Simulation summary

Calculations on Sr5S4Se (C2/m) with PBEsol yield a hole effective mass (harmonic mean over directions) of 0.488 mₑ, a Voigt–Reuss–Hill shear modulus of 33.37 GPa, a modulus of elasticity (Hill average) of 82.32 GPa, a polycrystalline Poisson's ratio ν (Hill average) of 0.233, an aggregate compressional wave velocity VP of 4.935 km/s and an isotropic aggregate VS of 2.911 km/s.
With rev-vdW-DF2, we obtain for CdK2SiSe4 (I-4) (remark: doubtful) a hole effective mass (harmonic mean over directions) of 1.411 mₑ.